Computed values

Within r²SCAN, the (100) surface of La₃GeN in P4/mbm (7.0 Å film) is found to have a work function of 2.53 eV.